1. In3 O6 V1 (R-3): LAK theoretical offset of the lowest direct bandgap above the fundamental bandgap in the LAK meta-GGA 0.26 eV